Calculated properties

crystal	space group	method	result
Cu₂TiSn	P4/mmm, no. 123	DFT-r2SCAN	magnitude of e²qQ/h at the Ti site 7.48 MHz; highest pure quadrupole resonance frequency of titanium 1.60 MHz; EFG tensor eigenvalue Vzz for Sn 17.9 ×10²¹ V/m²; asymmetry parameter of the electric field gradient at Sn 0.00
BaSrPdIn	R3m, no. 160	r²SCAN+rVV10	magnitude of e²qQ/h at the Sr site 14.9 MHz; highest pure quadrupole resonance frequency of strontium 2.49 MHz; EFG tensor eigenvalue Vzz for Pd 8.34 ×10²¹ V/m²; asymmetry parameter of the electric field gradient at Pd 0.00; magnitude of e²qQ/h at the Pd site 133 MHz; highest pure quadrupole resonance frequency of palladium 39.9 MHz
Ba7Hf(BO3)6	R-3	DFT-r2SCAN	magnitude of e²qQ/h at the B site 2.53 MHz; highest pure quadrupole resonance frequency of boron 1.30 MHz
Ba₂Ag₄GeBi₃	P4̄m2, no. 115	r²SCAN+rVV10	magnitude of e²qQ/h at the Ge site 63.0 MHz; highest pure quadrupole resonance frequency of germanium 10.5 MHz
ScMnIn5	P4/mmm	DFT-r2SCAN	magnitude of e²qQ/h at the Mn site 4.35 MHz; highest pure quadrupole resonance frequency of manganese 1.30 MHz
BaSrPdO₃	Imm2, no. 44	DFT-r2SCAN	magnitude of e²qQ/h at the Sr site 25.9 MHz; highest pure quadrupole resonance frequency of strontium 4.12 MHz
Rb₂NaTaS₄	P1̄, no. 2	r²SCAN+rVV10	magnitude of e²qQ/h at the Ta site 482 MHz; highest pure quadrupole resonance frequency of tantalum 98.9 MHz
Sc₂Co₂In	Immm, no. 71	DFT-r2SCAN	magnitude of e²qQ/h at the Co site 13.3 MHz; highest pure quadrupole resonance frequency of cobalt 2.85 MHz; EFG tensor eigenvalue Vzz for In 19.1 ×10²¹ V/m²; asymmetry parameter of the electric field gradient at In 0.62; magnitude of e²qQ/h at the In site 356 MHz; highest pure quadrupole resonance frequency of indium 57.4 MHz
Sr2NiMoO6	I4/m	r²SCAN+U	magnitude of e²qQ/h at the Ni site 2.37 MHz; highest pure quadrupole resonance frequency of nickel 1.19 MHz; EFG tensor eigenvalue Vzz for Mo 1.26 ×10²¹ V/m²; asymmetry parameter of the electric field gradient at Mo 0.11; magnitude of e²qQ/h at the Mo site 0.670 MHz; highest pure quadrupole resonance frequency of molybdenum 0.201 MHz
Cr₂AsSe	P6̄m2, no. 187	DFT-r2SCAN	magnitude of e²qQ/h at the As site 7.95 MHz; highest pure quadrupole resonance frequency of arsenic 3.98 MHz; EFG tensor eigenvalue Vzz for Se 2.87 ×10²¹ V/m²; asymmetry parameter of the electric field gradient at Se 0.00
NiPdSb	P4/nmm	DFT-r2SCAN	magnitude of e²qQ/h at the Pd site 32.1 MHz; highest pure quadrupole resonance frequency of palladium 9.62 MHz; EFG tensor eigenvalue Vzz for Sb -4.84 ×10²¹ V/m²; asymmetry parameter of the electric field gradient at Sb 0.00; magnitude of e²qQ/h at the Sb site 63.5 MHz; highest pure quadrupole resonance frequency of antimony 19.1 MHz
SrMg2	Imma	DFT-r2SCAN	magnitude of e²qQ/h at the Mg site 2.17 MHz; highest pure quadrupole resonance frequency of magnesium 0.591 MHz
calcium zinc oxysulfide (CaZnOS)	Pnma, no. 62	DFT-r2SCAN	magnitude of e²qQ/h at the Zn site 17.2 MHz; highest pure quadrupole resonance frequency of zinc 4.94 MHz; EFG tensor eigenvalue Vzz for O 5.35 ×10²¹ V/m²; asymmetry parameter of the electric field gradient at O 0.80; magnitude of e²qQ/h at the O site 3.31 MHz; highest pure quadrupole resonance frequency of oxygen 0.905 MHz
ZrNiAl	Pnma, no. 62	DFT-r2SCAN	magnitude of e²qQ/h at the Ni site 13.7 MHz; highest pure quadrupole resonance frequency of nickel 7.46 MHz; EFG tensor eigenvalue Vzz for Al -1.10 ×10²¹ V/m²; asymmetry parameter of the electric field gradient at Al 0.89; magnitude of e²qQ/h at the Al site 3.91 MHz; highest pure quadrupole resonance frequency of aluminum 1.05 MHz
Cs₂Hg₃Ti₂S₈	P1̄, no. 2	r²SCAN+rVV10	magnitude of e²qQ/h at the Ti site 7.54 MHz; highest pure quadrupole resonance frequency of titanium 1.52 MHz
Ca₂Mg₂Zn	R3̄m, no. 166	DFT-r2SCAN	magnitude of e²qQ/h at the Mg site 1.13 MHz; highest pure quadrupole resonance frequency of magnesium 0.338 MHz; EFG tensor eigenvalue Vzz for Zn -0.37 ×10²¹ V/m²; asymmetry parameter of the electric field gradient at Zn 0.00; magnitude of e²qQ/h at the Zn site 1.08 MHz; highest pure quadrupole resonance frequency of zinc 0.324 MHz